First-principles data

With LAK with a full core hole on r²SCAN geometries, we obtain for a hydroxyl's O at interstitial H (charge +1) in amorphous InGaZnO_x (In/Ga/Zn molar ratio 1/3/6) (remark: such values missed their lab check; a learned potential made the glass; some sites aren't minima in HSE06; some sites include a lasting rearrangement of the glass) a scatter (1σ) of the centroid of the O K-edge absorption (over 31 sites) of 0.27 eV, a centroid of the O K-edge absorption (over 528 to 548 eV, with 1 eV broadening, calibrated to ZnO's measured peak, mean over the 7 sites where it's bonded to 1 Ga and 1 Zn) of 539.54 eV, a centroid of the O K-edge absorption (over 528 to 548 eV, with 1 eV broadening, calibrated to ZnO's measured peak, mean over the 3 sites where it's bonded to 1 Ga and 2 Zn) of 539.56 eV, a centroid of the O K-edge absorption (over 528 to 548 eV, with 1 eV broadening, calibrated to ZnO's measured peak, mean over the 3 sites where it's bonded to 1 In and 1 Zn) of 539.24 eV, a centroid of the O K-edge absorption (over 528 to 548 eV, with 1 eV broadening, calibrated to ZnO's measured peak, mean over the 6 sites where it's bonded to 1 In and 2 Zn) of 539.39 eV and a centroid of the O K-edge absorption (over 528 to 548 eV, with 1 eV broadening, calibrated to ZnO's measured peak, mean over the 8 sites where it's bonded to 3 Zn) of 539.52 eV.
Calculations on a hydroxyl's O at interstitial H (charge +1) in amorphous InGaZnO_x (In/Ga/Zn molar ratio 2/1/3) with r²SCAN with half a core hole (remark: such values missed their lab check; a learned potential made the glass; some sites include a lasting rearrangement of the glass) yield a scatter (1σ) of the centroid of the O K-edge absorption (over 29 sites) of 0.27 eV, a centroid of the O K-edge absorption (over 528 to 548 eV, with 1 eV broadening, calibrated to ZnO's measured peak, mean over the 8 sites where it's bonded to 2 In and 1 Zn) of 539.81 eV, a centroid of the O K-edge absorption (over 528 to 548 eV, with 1 eV broadening, calibrated to ZnO's measured peak, mean over the 3 sites where it's bonded to 3 In) of 539.84 eV, a centroid of the O K-edge absorption (over 528 to 548 eV, with 1 eV broadening, calibrated to ZnO's measured peak, mean over the 5 sites where it's bonded to 1 In, 1 Ga and 1 Zn) of 540.11 eV, a centroid of the O K-edge absorption (over 528 to 548 eV, with 1 eV broadening, calibrated to ZnO's measured peak, mean over the 5 sites where it's bonded to 1 In and 2 Zn) of 540.16 eV and a centroid of the O K-edge absorption (over 528 to 548 eV, with 1 eV broadening, calibrated to ZnO's measured peak, mean over the 5 sites where it's bonded to 3 Zn) of 540.23 eV.
Calculations on the O atom (of those within 4 Å) whose 1s level changes most at an O vacancy (charge +2) in amorphous InGaZnO$_{4}$ with a low mass density of 5.53 g cm⁻³ with r²SCAN with a full core hole (remark: such values missed their lab check; a learned potential made the glass; some sites include a lasting rearrangement of the glass) yield a scatter (1σ) of the centroid of the O K-edge absorption (over 33 sites) of 0.26 eV, a centroid of the O K-edge absorption (over 528 to 548 eV, with 1 eV broadening, calibrated to ZnO's measured peak, mean over the 3 sites where it's bonded to 1 Ga and 3 Zn) of 538.58 eV, a centroid of the O K-edge absorption (over 528 to 548 eV, with 1 eV broadening, calibrated to ZnO's measured peak, mean over the 5 sites where it's bonded to 2 In and 1 Ga) of 538.40 eV, a centroid of the O K-edge absorption (over 528 to 548 eV, with 1 eV broadening, calibrated to ZnO's measured peak, mean over the 3 sites where it's bonded to 2 In, 1 Ga and 1 Zn) of 538.14 eV, a centroid of the O K-edge absorption (over 528 to 548 eV, with 1 eV broadening, calibrated to ZnO's measured peak, mean over the 4 sites where it's bonded to 1 In, 1 Ga and 1 Zn) of 538.37 eV and a centroid of the O K-edge absorption (over 528 to 548 eV, with 1 eV broadening, calibrated to ZnO's measured peak, mean over the 4 sites where it's bonded to 1 In, 1 Ga and 2 Zn) of 538.40 eV.
Calculations on the O atom (of those within 4 Å) whose 1s level changes most at an O vacancy (charge +2) in In-Zn-O in the amorphous phase (In:Zn at. ratio 2:1) with LAK with a full core hole on r²SCAN geometries (remark: such values missed their lab check; a learned potential made the glass; some sites aren't minima in HSE06; some sites include a lasting rearrangement of the glass) yield a scatter (1σ) of the centroid of the O K-edge absorption (over 35 sites) of 0.18 eV, a centroid of the O K-edge absorption (over 528 to 548 eV, with 1 eV broadening, calibrated to ZnO's measured peak, mean over the 4 sites where it's bonded to 2 In and 1 Zn) of 538.18 eV, a centroid of the O K-edge absorption (over 528 to 548 eV, with 1 eV broadening, calibrated to ZnO's measured peak, mean over the 3 sites where it's bonded to 2 In and 2 Zn) of 538.30 eV, a centroid of the O K-edge absorption (over 528 to 548 eV, with 1 eV broadening, calibrated to ZnO's measured peak, mean over the 4 sites where it's bonded to 3 In) of 538.29 eV, a centroid of the O K-edge absorption (over 528 to 548 eV, with 1 eV broadening, calibrated to ZnO's measured peak, mean over the 9 sites where it's bonded to 3 In and 1 Zn) of 538.14 eV and a centroid of the O K-edge absorption (over 528 to 548 eV, with 1 eV broadening, calibrated to ZnO's measured peak, mean over the 12 sites where it's bonded to 4 In) of 538.09 eV.